When an Al atom (in AlClHO; bonded to O and Cl, and to 3 O of the surface) of the adsorbed product of the step O-AlCl2* + H2O → O-AlCl(OH)* + HCl (earlier: AlCl3 monomer binds at O-H and loses Cl as HCl) on hydroxylated α-Al2O3(0001), with 15.3 bridging OH per nm² (coverage 0.73 per nm²) is calculated with HSE06 ΔSCF on r2SCAN+rVV10 geometries (remark: its lab check passed, but had no case like this; the product may have lower forms), the XPS chemical shift of Al 2p3/2 from the substrate component is 0.74 eV.
We ran r2SCAN ΔSCF on r2SCAN+rVV10 geometries on a surface Al atom (bonded to 6 Ru and 2 Al, and to Nb of the adsorbate; 0.3 Å below the adsorbate-free surface's top heavy atom) beside intact adsorbed NbCl5 on pristine RuAl (110) facet (surface coverage 1.00 nm⁻²) (remark: its lab check passed, but had no case like this; at best metastable, as a reacted form is lower) and found that its XPS chemical shift of Al 2p3/2 from the substrate component is -0.27 eV, its Al 2p3/2 BE shift from the substrate line (initial-state part only) is -0.14 eV and its ΔBE_final(Al 2p3/2) vs. substrate peak is -0.13 eV.
We ran r2SCAN ΔSCF on r2SCAN+rVV10 geometries on a surface Al atom (bonded to 6 Ni and 2 Al, and to Ga of the adsorbate; 0.2 Å above the adsorbate-free surface's top heavy atom) beside intact adsorbed GaEt3 on pristine NiAl (110) facet (surface coverage 1.08 nm⁻²) (remark: its lab check passed, but had no case like this; at best metastable, as a reacted form is lower) and found that its XPS chemical shift of Al 2p3/2 from the substrate component is 0.39 eV, its Al 2p3/2 BE shift from the substrate line (initial-state part only) is 0.53 eV and its ΔBE_final(Al 2p3/2) vs. substrate peak is -0.14 eV.